Relaxed structures from a DFT study of these cases:
- a C dangling bond (backed by three Si) with added S near the interface of SiO2 on the polar faces of 4H-SiC
- a C dangling bond (backed by three Si) near the interface of SiO2 on the polar faces of 4H-SiC

They can include metastable forms and reference structures, such as a clean host or a free molecule. Learned potentials proposed many of the starting structures, and made any amorphous part.

A periodic cell (C91H7O63SSi120, net moment 1 μB), relaxed in r2SCAN:
282
Lattice="11.0972 0 0 -0.4268 11.089 0 -0.8096 0.6209 25.9901" pbc="T T T"
C 4.051 4.656 0.5
C 3.159 7.638 0.648
C 10.818 0.121 0.734
C 4.906 1.646 0.652
C 1.845 2.474 0.696
C 9.973 3.037 0.741
C 6.146 6.864 0.713
C 8.259 9.03 0.707
C 2.288 10.583 0.743
C 7.908 1.03 0.782
C 7.009 3.891 0.798
C 9.222 6.026 0.789
C 0.168 8.303 0.813
C 5.281 9.822 0.778
C 1.034 5.37 1.027
Si 3.61 2.937 1.228
Si 2.773 5.878 1.233
Si 1.416 0.699 1.33
Si 5.723 5.136 1.306
Si 7.865 7.305 1.319
Si 4.867 8.092 1.341
Si 1.877 8.835 1.35
Si 7.007 10.315 1.284
Si 6.562 2.182 1.383
Si 0.553 3.636 1.389
Si 8.721 4.307 1.387
Si 9.966 9.511 1.377
Si 4.009 11.053 1.358
Si 9.604 1.367 1.49
Si -0.226 6.605 1.462
C 1.452 0.696 3.227
C 3.604 2.914 3.161
C 5.72 5.122 3.208
C 2.776 5.866 3.182
C 7.878 7.317 3.217
C 4.873 8.084 3.225
C 1.895 8.821 3.236
C 7.019 10.316 3.199
C 4.018 11.046 3.238
C 9.586 1.398 3.326
C 6.572 2.162 3.26
C 0.596 3.618 3.271
C 8.726 4.359 3.263
C -0.239 6.599 3.321
C 9.987 9.539 3.258
Si 3.169 1.193 3.847
Si 2.328 4.142 3.829
Si 6.589 8.573 3.833
Si 6.154 0.435 3.868
Si 0.193 1.907 3.919
Si 8.284 2.641 3.896
Si 5.293 3.401 3.856
Si 10.43 4.862 3.901
Si 7.433 5.6 3.855
Si 4.457 6.357 3.856
Si 1.49 7.087 3.867
Si 9.57 7.821 3.899
Si 3.598 9.317 3.869
Si 0.608 10.047 3.869
Si 8.712 10.762 3.899
C 2.332 4.135 5.741
C 7.436 5.605 5.75
C 6.585 8.572 5.737
C 6.158 0.425 5.759
C 3.172 1.184 5.755
C 0.19 1.906 5.795
C 8.287 2.641 5.776
C 5.3 3.393 5.755
C 10.433 4.861 5.779
C 4.455 6.356 5.752
C 1.486 7.087 5.761
C 9.572 7.824 5.781
C 3.6 9.313 5.764
C 0.613 10.045 5.769
C 8.713 10.767 5.781
Si 1.471 0.681 6.405
Si 9.569 1.405 6.392
Si 6.575 2.147 6.384
Si 3.601 2.903 6.392
Si 0.629 3.638 6.387
Si 8.719 4.371 6.381
Si 5.726 5.121 6.374
Si 2.756 5.856 6.391
Si -0.226 6.592 6.379
Si 7.857 7.337 6.372
Si 4.88 8.079 6.381
Si 1.898 8.812 6.394
Si 10.001 9.546 6.403
Si 7.006 10.286 6.398
Si 4.025 11.037 6.393
C 7.854 7.342 8.247
C 1.471 0.681 8.296
C 9.57 1.402 8.264
C 6.574 2.137 8.267
C 3.605 2.895 8.291
C 0.636 3.638 8.266
C 8.723 4.367 8.258
C 5.722 5.121 8.256
C 2.752 5.852 8.288
C -0.221 6.593 8.255
C 4.881 8.077 8.275
C 1.899 8.81 8.285
C 10.005 9.548 8.288
C 7.007 10.29 8.291
C 4.026 11.032 8.291
Si 6.986 3.867 8.849
Si 9.155 6.124 8.838
Si 7.867 0.928 8.923
Si 4.875 1.662 8.946
Si 1.902 2.411 8.932
Si 10.032 3.117 8.86
Si 4.027 4.618 8.926
Si 1.045 5.357 8.919
Si 6.157 6.842 8.9
Si 3.181 7.578 8.923
Si 0.19 8.312 8.909
Si 8.29 9.056 8.911
Si 5.301 9.796 8.929
Si 2.323 10.535 8.923
Si -0.671 11.277 8.917
C 10.044 3.103 10.721
C 6.979 3.856 10.7
C 9.155 6.128 10.687
C 7.872 0.931 10.835
C 1.901 2.418 10.839
C 4.032 4.617 10.833
C 1.045 5.352 10.829
C 6.159 6.839 10.797
C 3.187 7.579 10.828
C 0.187 8.305 10.801
C 8.29 9.053 10.806
C 5.303 9.794 10.834
C 2.32 10.534 10.812
C -0.674 11.284 10.81
C 4.875 1.659 10.874
Si 8.726 4.363 11.117
Si 1.466 0.684 11.423
Si 5.765 5.101 11.402
Si -0.264 6.57 11.409
Si 7.876 7.308 11.402
Si 1.89 8.809 11.43
Si 10.007 9.552 11.409
Si 7.016 10.287 11.45
Si 9.581 1.434 11.465
Si 6.6 2.172 11.462
Si 3.596 2.908 11.508
Si 0.597 3.63 11.466
Si 2.759 5.854 11.461
Si 4.895 8.07 11.474
Si 4.014 11.007 11.488
C 8.734 4.345 12.841
C 1.471 0.683 13.281
C 5.81 5.086 13.283
C -0.291 6.541 13.312
C 7.896 7.278 13.299
C 1.873 8.804 13.306
C 10.011 9.565 13.28
C 7.017 10.284 13.337
C 9.579 1.459 13.447
C 6.614 2.182 13.397
C 0.56 3.631 13.42
C 2.779 5.868 13.365
C 4.914 8.063 13.417
C 4.012 10.988 13.408
C 3.579 2.924 13.47
Si 7.631 5.445 13.815
Si 8.35 2.886 13.9
Si 10.191 4.8 13.868
Si 4.55 6.307 13.932
Si 1.416 7.079 13.907
Si 9.591 7.822 13.864
Si 0.612 10.05 13.901
Si 8.724 10.784 13.946
Si 6.164 0.429 13.968
Si 3.157 1.152 13.979
Si 0.222 1.88 14.01
Si 5.342 3.418 13.975
Si 2.247 4.2 14.038
Si 6.657 8.533 13.978
Si 3.551 9.225 14.044
C 8.714 4.415 15.166
H 1.254 7.152 15.353
O 9.535 7.955 15.496
O 0.665 10.213 15.549
O 6.05 0.408 15.582
O 2.952 1.028 15.614
O 5.502 3.629 15.609
O 4.79 6.175 15.563
O 6.985 8.569 15.612
O 8.727 10.527 15.58
O 0.428 1.663 15.673
O 2.008 4.484 15.651
O 3.325 8.958 15.665
Si 8.482 9.016 16.148
Si 1.526 0.543 16.243
H 8.694 4.455 16.252
Si 5.187 4.926 16.53
Si 6.236 0.712 17.14
H 10.409 1.734 17.102
Si 2.402 5.145 17.081
O 2.433 6.759 17.091
Si 3.08 8.249 17.119
O 7.456 1.754 17.297
O 3.881 4.593 17.422
O 6.284 5.29 17.655
O 8.754 8.963 17.717
O 4.901 1.407 17.751
O 4.545 8.162 17.786
O 1.204 11.486 17.846
O 6.11 10.372 17.855
O 10.016 1.494 17.953
O 2.097 9.101 18.086
O 1.482 4.567 18.274
Si 8.606 2.121 18.372
O 8.716 3.745 18.481
Si 5.588 9.046 18.632
O 8.948 6.463 18.654
Si 8.395 7.966 18.934
Si 1.474 10.313 18.963
Si 4.579 2.194 19.132
O 6.783 8.043 19.053
O 3.017 2.586 19.215
Si 5.899 5.025 19.25
O 5.516 3.463 19.382
Si 8.711 5.055 19.436
Si 1.906 3.685 19.576
H 4.851 5.91 19.744
O 0.078 9.982 19.702
O 8.157 1.422 19.765
O 4.855 9.554 19.964
O 0.564 2.95 20.104
O 7.252 5.21 20.122
O 2.508 10.668 20.181
O 4.968 1.163 20.307
O 9.062 8.534 20.279
O 9.836 4.841 20.567
Si 4.063 10.757 20.67
O 2.475 4.667 20.767
Si 10.086 9.643 20.851
Si -0.476 3.567 21.189
Si 8.678 1.144 21.267
O 9.233 10.938 21.322
O 9.578 2.444 21.664
O 1.078 6.713 21.708
Si 1.71 5.26 22.071
O -0.278 8.961 22.133
O 7.35 0.936 22.197
O 4.532 10.639 22.217
O 0.477 4.207 22.349
Si 0.191 7.56 22.77
Si 5.634 11.498 23.056
O 10.009 6.635 23.19
O 2.615 5.516 23.388
O 5.211 1.519 23.836
O 8.615 4.337 24.013
O 1.128 7.797 24.085
O 9.45 1.865 24.22
O 4.137 3.684 24.222
O 5.074 5.978 24.322
O 3.925 8.182 24.292
O 6.707 8.173 24.333
O 2.286 10.056 24.308
O 8.75 10.244 24.344
O 6.194 10.606 24.271
O -0.032 11.313 24.304
O 2.646 1.54 24.362
Si 9.607 5.602 24.364
Si 3.664 5.158 24.581
Si 4.089 2.191 24.756
Si 5.304 7.492 24.841
Si 2.41 8.517 24.782
Si 7.324 9.622 24.844
S 0.826 3.476 24.908
O -0.044 4.949 24.88
Si 1.467 11.301 24.89
Si 9.575 11.578 24.858
Si 8.641 3.038 25.011
O 7.268 2.156 25.377
O 8.791 6.61 25.364
H 6.218 4.491 25.694
H -0.666 8.852 25.71
H 4.45 10.445 25.674

A periodic cell (C91H7O63SSi120, net moment 1 μB), relaxed in r2SCAN:
282
Lattice="11.0972 0 0 -0.4268 11.089 0 -0.8096 0.6209 25.9901" pbc="T T T"
C 4.057 4.633 0.507
C 4.928 1.635 0.64
C 3.156 7.611 0.632
C 10.841 0.107 0.735
C 0.956 5.296 0.741
C 6.149 6.857 0.705
C 8.264 9.019 0.701
C 2.306 10.563 0.737
C 7.941 1.042 0.754
C 1.905 2.399 0.78
C 10.008 3.031 0.77
C 7.022 3.885 0.79
C 9.17 6.056 0.81
C 0.174 8.28 0.799
C 5.29 9.809 0.77
Si 2.746 5.842 1.181
Si 3.645 2.911 1.256
Si 5.731 5.128 1.3
Si 4.866 8.078 1.328
Si 1.886 8.814 1.337
Si 7.02 10.316 1.264
Si 4.024 11.042 1.349
Si 1.438 0.653 1.369
Si 6.585 2.174 1.368
Si 0.578 3.576 1.407
Si 8.729 4.305 1.387
Si -0.24 6.582 1.442
Si 7.843 7.315 1.355
Si 9.973 9.495 1.367
Si 9.623 1.354 1.489
C 2.744 5.838 3.132
C 3.626 2.898 3.181
C 5.723 5.11 3.203
C 7.869 7.316 3.237
C 4.87 8.07 3.215
C 1.898 8.804 3.227
C 7.025 10.309 3.188
C 4.027 11.033 3.233
C 1.463 0.667 3.253
C 9.598 1.383 3.327
C 6.585 2.151 3.25
C 0.611 3.607 3.275
C 8.732 4.35 3.263
C -0.233 6.57 3.292
C 9.994 9.521 3.252
Si 2.34 4.122 3.829
Si 4.444 6.339 3.828
Si 6.584 8.569 3.836
Si 6.163 0.426 3.862
Si 3.182 1.176 3.856
Si 0.203 1.889 3.923
Si 8.294 2.628 3.893
Si 5.309 3.388 3.86
Si 10.435 4.844 3.899
Si 7.433 5.591 3.857
Si 1.489 7.07 3.851
Si 9.573 7.805 3.89
Si 3.6 9.305 3.862
Si 0.612 10.024 3.877
Si 8.718 10.748 3.895
C 2.339 4.124 5.74
C 7.439 5.595 5.75
C 4.45 6.343 5.733
C 1.488 7.073 5.748
C 6.585 8.564 5.737
C 6.164 0.416 5.756
C 3.18 1.171 5.76
C 0.197 1.895 5.797
C 8.295 2.63 5.774
C 5.311 3.382 5.757
C 10.438 4.849 5.776
C 9.58 7.808 5.772
C 3.602 9.303 5.759
C 0.617 10.029 5.773
C 8.719 10.754 5.778
Si 1.478 0.668 6.407
Si 9.575 1.394 6.391
Si 6.583 2.136 6.384
Si 3.61 2.892 6.392
Si 0.636 3.628 6.387
Si 8.723 4.36 6.379
Si 5.727 5.112 6.369
Si 2.759 5.844 6.387
Si -0.221 6.58 6.376
Si 7.86 7.328 6.367
Si 4.88 8.067 6.374
Si 1.903 8.798 6.391
Si 10.006 9.533 6.402
Si 7.011 10.277 6.398
Si 4.032 11.025 6.393
C 7.86 7.335 8.244
C 1.477 0.672 8.296
C 9.575 1.393 8.264
C 6.58 2.129 8.267
C 3.611 2.888 8.291
C 0.642 3.63 8.265
C 8.728 4.36 8.256
C 5.725 5.115 8.252
C 2.756 5.845 8.285
C -0.215 6.585 8.253
C 4.884 8.067 8.27
C 1.904 8.8 8.283
C 10.009 9.538 8.287
C 7.013 10.282 8.291
C 4.032 11.023 8.291
Si 6.99 3.861 8.847
Si 9.16 6.117 8.836
Si 7.873 0.92 8.924
Si 4.881 1.654 8.946
Si 1.908 2.404 8.932
Si 10.037 3.109 8.859
Si 4.032 4.612 8.925
Si 1.05 5.35 8.918
Si 6.162 6.835 8.897
Si 3.186 7.57 8.923
Si 0.196 8.304 8.909
Si 8.295 9.049 8.911
Si 5.307 9.787 8.928
Si 2.329 10.526 8.922
Si -0.666 11.269 8.916
C 10.05 3.099 10.721
C 6.984 3.853 10.698
C 9.16 6.124 10.685
C 7.878 0.927 10.835
C 1.906 2.413 10.838
C 4.037 4.614 10.832
C 1.05 5.348 10.829
C 6.165 6.835 10.795
C 3.192 7.573 10.829
C 0.193 8.3 10.8
C 8.295 9.049 10.807
C 5.309 9.789 10.833
C 2.326 10.528 10.811
C -0.668 11.278 10.809
C 4.88 1.654 10.875
Si 8.731 4.359 11.116
Si 1.472 0.679 11.421
Si 5.77 5.097 11.402
Si -0.259 6.566 11.411
Si 7.881 7.304 11.402
Si 1.896 8.804 11.431
Si 10.013 9.547 11.41
Si 9.587 1.43 11.464
Si 6.605 2.168 11.462
Si 3.601 2.905 11.509
Si 0.603 3.626 11.467
Si 2.763 5.849 11.464
Si 4.901 8.065 11.474
Si 7.02 10.284 11.451
Si 4.021 11.002 11.488
C 8.739 4.344 12.841
C 1.478 0.682 13.279
C 5.815 5.085 13.282
C -0.286 6.54 13.314
C 7.9 7.276 13.301
C 1.878 8.802 13.307
C 10.017 9.564 13.28
C 7.021 10.285 13.34
C 9.586 1.459 13.444
C 6.62 2.181 13.396
C 0.566 3.631 13.421
C 2.784 5.865 13.369
C 4.919 8.061 13.418
C 4.02 10.986 13.41
C 3.584 2.925 13.472
Si 7.636 5.444 13.815
Si 8.356 2.885 13.899
Si 10.195 4.798 13.868
Si 4.555 6.305 13.935
Si 1.421 7.078 13.911
Si 9.596 7.821 13.867
Si 0.618 10.051 13.903
Si 8.729 10.784 13.943
Si 6.169 0.432 13.976
Si 3.165 1.151 13.976
Si 0.228 1.879 14.007
Si 5.348 3.418 13.976
Si 2.25 4.2 14.049
Si 6.662 8.533 13.98
Si 3.557 9.223 14.045
C 8.719 4.413 15.165
H 1.26 7.152 15.358
O 9.537 7.958 15.499
O 6.056 0.432 15.591
O 2.963 1.031 15.609
O 5.51 3.631 15.609
O 4.794 6.173 15.565
O 6.988 8.576 15.614
O 0.672 10.22 15.551
O 8.734 10.533 15.576
O 0.438 1.669 15.669
O 2.004 4.489 15.664
O 3.332 8.955 15.665
Si 8.486 9.024 16.148
Si 1.537 0.552 16.24
H 8.699 4.454 16.251
Si 5.191 4.923 16.533
H 10.412 1.767 17.086
Si 2.406 5.146 17.098
O 2.448 6.762 17.102
Si 3.089 8.256 17.124
Si 6.231 0.752 17.151
O 7.457 1.791 17.304
O 3.885 4.584 17.424
O 6.284 5.293 17.659
O 8.757 8.987 17.716
O 4.896 1.459 17.755
O 4.552 8.187 17.795
O 1.23 11.511 17.842
O 10.025 1.544 17.945
O 6.092 10.413 17.875
O 2.104 9.116 18.082
O 1.494 4.584 18.308
Si 8.614 2.164 18.372
O 8.726 3.788 18.498
Si 5.585 9.076 18.647
O 8.954 6.503 18.678
Si 8.397 8.006 18.945
Si 1.491 10.334 18.957
O 6.785 8.076 19.058
Si 4.572 2.223 19.151
O 3.009 2.612 19.269
Si 5.897 5.049 19.257
O 5.507 3.492 19.414
Si 8.714 5.095 19.459
Si 1.897 3.714 19.629
H 4.848 5.943 19.734
O 0.08 10.014 19.666
O 8.172 1.461 19.762
O 4.858 9.566 19.99
O 7.248 5.244 20.131
O 0.549 3.001 20.173
O 2.515 10.683 20.185
O 4.978 1.176 20.305
O 9.054 8.6 20.283
O 9.831 4.897 20.6
Si 4.069 10.778 20.687
O 2.452 4.69 20.829
Si -0.998 9.702 20.829
Si 8.69 1.188 21.264
Si -0.497 3.628 21.253
O 9.278 11.01 21.309
O 9.538 2.51 21.69
O 1.044 6.732 21.724
Si 1.679 5.292 22.127
O -0.246 9.033 22.101
O 7.371 0.935 22.185
O 4.538 10.679 22.238
O 0.436 4.26 22.44
Si 0.173 7.629 22.755
Si 5.66 11.533 23.061
O 9.943 6.775 23.188
O 2.588 5.56 23.437
O 5.293 1.601 23.823
O 8.843 4.435 24.093
O 1.115 7.857 24.059
O 9.521 1.889 24.215
O 4.109 3.686 24.195
O 2.742 1.455 24.295
O 5.08 5.962 24.333
O 3.915 8.146 24.277
O 6.647 8.235 24.273
O 2.333 10.046 24.319
O 8.752 10.259 24.343
O 6.21 10.667 24.299
O -0.007 11.27 24.298
Si 9.551 5.876 24.466
Si 3.659 5.154 24.593
Si 4.12 2.195 24.735
Si 5.305 7.487 24.826
Si 2.415 8.507 24.769
Si 7.319 9.637 24.834
Si 1.495 11.285 24.877
Si 9.605 11.582 24.851
Si 8.763 3.085 25.025
S 0.965 3.289 25.025
O -0.135 5.754 25.305
O 8.487 6.739 25.345
O 7.36 2.197 25.364
H 6.235 4.486 25.686
H -0.657 8.847 25.695
H 4.45 10.435 25.666

A periodic cell (C91H7O63SSi120, charge +1), relaxed in r2SCAN:
282
Lattice="11.0972 0 0 -0.4268 11.089 0 -0.8096 0.6209 25.9901" pbc="T T T"
C 4.045 4.616 0.48
C 4.936 1.613 0.608
C 3.171 7.585 0.626
C 7.998 1.009 0.702
C 1.784 2.334 0.708
C 0.966 5.307 0.745
C 6.163 6.834 0.681
C 8.28 9.005 0.682
C 2.337 10.534 0.728
C 10.861 0.077 0.788
C 10.006 3.065 0.843
C 7.041 3.872 0.756
C 9.177 6.058 0.814
C 0.184 8.269 0.795
C 5.312 9.79 0.762
Si 3.639 2.878 1.185
Si 2.751 5.834 1.188
Si 6.612 2.154 1.308
Si 5.734 5.107 1.28
Si 4.881 8.058 1.319
Si 1.903 8.787 1.333
Si 7.041 10.291 1.26
Si 4.048 11.018 1.345
Si 1.478 0.592 1.403
Si 0.585 3.604 1.425
Si 8.722 4.324 1.419
Si 7.848 7.304 1.353
Si 9.977 9.461 1.392
Si 9.639 1.347 1.512
Si -0.232 6.577 1.454
C 3.593 2.87 3.114
C 2.747 5.823 3.128
C 6.6 2.126 3.199
C 5.722 5.09 3.177
C 7.869 7.304 3.231
C 4.878 8.051 3.202
C 1.904 8.786 3.22
C 7.037 10.293 3.177
C 4.037 11.017 3.221
C 1.47 0.644 3.261
C 9.603 1.37 3.333
C 0.615 3.6 3.278
C 8.726 4.346 3.275
C -0.233 6.56 3.297
C 9.995 9.498 3.262
Si 6.173 0.409 3.85
Si 5.306 3.363 3.813
Si 2.339 4.112 3.827
Si 4.446 6.323 3.822
Si 6.587 8.553 3.836
Si 3.187 1.152 3.851
Si 0.21 1.877 3.928
Si 8.294 2.617 3.892
Si 10.435 4.836 3.91
Si 7.427 5.581 3.861
Si 1.492 7.055 3.856
Si 9.571 7.786 3.902
Si 3.607 9.286 3.858
Si 0.617 9.998 3.887
Si 8.724 10.73 3.904
C 6.17 0.402 5.74
C 3.184 1.157 5.748
C 5.307 3.36 5.717
C 2.345 4.107 5.73
C 7.436 5.582 5.745
C 4.452 6.328 5.721
C 1.491 7.058 5.746
C 6.587 8.552 5.731
C 3.606 9.288 5.75
C 0.2 1.881 5.793
C 8.293 2.616 5.766
C 10.44 4.835 5.777
C 9.579 7.792 5.775
C 0.619 10.012 5.773
C 8.722 10.739 5.777
Si 1.482 0.652 6.407
Si 9.576 1.38 6.392
Si 6.582 2.121 6.374
Si 3.612 2.875 6.386
Si 0.639 3.614 6.388
Si 8.722 4.347 6.38
Si 5.724 5.094 6.358
Si 2.762 5.829 6.385
Si -0.219 6.566 6.382
Si 7.859 7.314 6.371
Si 4.883 8.052 6.373
Si 1.908 8.783 6.394
Si 10.008 9.516 6.408
Si 7.013 10.263 6.398
Si 4.037 11.01 6.388
C 5.724 5.097 8.239
C 7.86 7.322 8.241
C 1.48 0.659 8.291
C 9.576 1.381 8.258
C 6.579 2.116 8.254
C 3.614 2.873 8.28
C 0.645 3.617 8.26
C 8.729 4.347 8.25
C 2.758 5.83 8.278
C -0.213 6.572 8.252
C 4.885 8.052 8.264
C 1.907 8.786 8.279
C 10.011 9.525 8.285
C 7.013 10.269 8.285
C 4.035 11.009 8.282
Si 6.991 3.847 8.843
Si 9.161 6.104 8.836
Si 7.873 0.908 8.92
Si 4.882 1.641 8.943
Si 1.91 2.39 8.93
Si 10.038 3.097 8.858
Si 4.033 4.597 8.922
Si 1.052 5.337 8.919
Si 6.162 6.819 8.894
Si 3.188 7.555 8.922
Si 0.198 8.291 8.911
Si 8.295 9.036 8.912
Si 5.308 9.773 8.926
Si 2.333 10.512 8.921
Si -0.664 11.256 8.916
C 10.051 3.088 10.716
C 6.984 3.84 10.692
C 9.162 6.112 10.682
C 7.878 0.915 10.828
C 1.908 2.401 10.833
C 4.038 4.601 10.826
C 1.051 5.335 10.824
C 6.166 6.821 10.789
C 3.193 7.56 10.825
C 0.195 8.288 10.799
C 8.296 9.038 10.804
C 5.31 9.776 10.828
C 2.329 10.516 10.808
C -0.667 11.267 10.804
C 4.881 1.642 10.869
Si 8.732 4.347 11.113
Si 1.473 0.667 11.419
Si 5.771 5.085 11.399
Si -0.258 6.554 11.411
Si 7.881 7.292 11.401
Si 1.898 8.792 11.432
Si 10.014 9.536 11.41
Si 9.587 1.419 11.462
Si 6.606 2.156 11.46
Si 3.602 2.893 11.507
Si 0.604 3.614 11.465
Si 2.764 5.836 11.462
Si 4.902 8.053 11.472
Si 7.02 10.272 11.45
Si 4.024 10.99 11.489
C 8.739 4.333 12.836
C 1.479 0.671 13.274
C 5.815 5.075 13.278
C -0.285 6.529 13.313
C 7.901 7.266 13.298
C 1.881 8.791 13.307
C 10.018 9.553 13.279
C 7.022 10.274 13.337
C 9.585 1.447 13.438
C 6.62 2.17 13.393
C 0.566 3.62 13.416
C 2.783 5.854 13.364
C 4.92 8.05 13.413
C 4.023 10.975 13.411
C 3.584 2.915 13.467
Si 7.637 5.432 13.812
Si 8.356 2.874 13.895
Si 10.196 4.787 13.865
Si 4.553 6.294 13.93
Si 1.423 7.067 13.91
Si 9.596 7.81 13.867
Si 0.62 10.04 13.901
Si 8.73 10.774 13.942
Si 6.172 0.422 13.978
Si 3.166 1.142 13.971
Si 0.228 1.869 14.001
Si 5.348 3.408 13.973
Si 2.248 4.191 14.047
Si 6.662 8.522 13.978
Si 3.56 9.211 14.046
C 8.719 4.402 15.161
H 1.267 7.14 15.358
O 9.535 7.948 15.499
O 0.677 10.211 15.549
O 6.073 0.424 15.596
O 2.964 1.026 15.603
O 5.512 3.624 15.606
O 4.782 6.164 15.561
O 6.985 8.568 15.612
O 8.735 10.524 15.575
O 0.433 1.659 15.662
O 1.995 4.485 15.662
O 3.345 8.938 15.667
Si 8.484 9.014 16.146
Si 1.538 0.547 16.232
H 8.7 4.445 16.246
Si 5.181 4.915 16.527
H 10.406 1.756 17.07
Si 2.398 5.137 17.098
O 2.451 6.753 17.115
Si 3.093 8.249 17.13
Si 6.217 0.754 17.157
O 7.447 1.785 17.338
O 3.876 4.566 17.418
O 4.878 1.482 17.728
O 6.269 5.302 17.654
O 8.747 8.981 17.717
O 1.659 0.429 17.834
O 4.544 8.192 17.831
O 10.028 1.564 17.941
O 6.06 10.426 17.91
O 2.106 9.118 18.077
O 1.486 4.574 18.313
Si 8.622 2.193 18.367
O 8.722 3.818 18.467
O 8.958 6.506 18.71
Si 5.575 9.082 18.683
Si 1.501 10.342 18.943
Si 8.393 8.008 18.953
Si 4.559 2.236 19.129
O 6.783 8.086 19.084
Si 5.871 5.065 19.247
O 2.991 2.598 19.286
O 5.476 3.511 19.412
Si 8.688 5.093 19.464
Si 1.879 3.704 19.632
H 4.825 5.964 19.724
O 0.091 10.017 19.654
O 8.221 1.556 19.804
O 4.87 9.567 20.049
O 7.22 5.247 20.127
O 0.527 2.998 20.194
O 2.522 10.701 20.175
O 5.006 1.184 20.266
O 9.063 8.603 20.287
O 9.763 4.84 20.641
Si 4.071 10.806 20.686
O 2.437 4.681 20.838
Si -0.984 9.706 20.81
Si 8.723 1.195 21.281
Si -0.51 3.611 21.286
O 9.291 11.011 21.295
O 1.026 6.736 21.705
O 9.594 2.463 21.845
Si 1.662 5.301 22.119
O -0.23 9.059 22.095
O 7.412 0.936 22.213
O 4.505 10.787 22.257
O 0.423 4.273 22.458
Si 0.174 7.648 22.735
Si 5.667 11.594 23.06
O 9.928 6.821 23.178
O 2.549 5.583 23.452
O 5.42 1.746 23.836
O 1.109 7.85 24.047
O 8.881 4.466 24.108
O 2.855 1.337 24.235
O 3.9 3.659 24.193
O 5.116 5.915 24.311
O 3.917 8.06 24.261
O 6.653 8.265 24.252
O 2.382 9.987 24.322
O 8.682 10.459 24.323
O 6.143 10.679 24.301
O 0.03 11.162 24.32
O 10.107 2.18 24.548
Si 9.567 5.938 24.469
Si 3.659 5.18 24.566
Si 4.144 2.175 24.705
Si 5.336 7.462 24.801
Si 2.425 8.45 24.761
Si 7.292 9.688 24.82
Si 1.558 11.232 24.867
S 0.709 2.98 24.951
Si 9.704 11.56 24.951
Si 8.854 3.205 25.122
O 7.648 2.056 25.284
O -0.136 5.822 25.308
O 8.453 6.736 25.346
H 6.282 4.513 25.651
H -0.654 8.824 25.691
H 4.464 10.415 25.659
